Simulation summary

Within DFT (r2SCAN), the Si-terminated fluorite CoSi2(111) / B20 CoSi(001) junction (from bottom to top, interface supercell of 5:3 surface cells, strain no more than 2.5%, close-packed rows 7° off those of the crystal before) (remark: an idealized interface) is found to have a net Q_Bader/A of the bottom CoSi2 of 0.8 e/nm² and an areal net Bader charge of the upper CoSi of -0.8 e/nm².
Within r2SCAN+rVV10, the Si-terminated fluorite CoSi2(111) / one sheet of graphene / Si-terminated fluorite CoSi2(111) junction (listed from the bottom up, matched at 3:7:3 surface cells, each crystal's close-packed rows turned from the last one's by 11° then 11°, the two leads aligned, taking the sheet's zigzag rows) (remark: an idealized interface) is found to have a net Q_Bader/A of the bottom CoSi2 of 0.0 e/nm², a net Bader charge per area of the graphene of -0.1 e/nm² and an areal net Bader charge of the upper CoSi2 of 0.0 e/nm².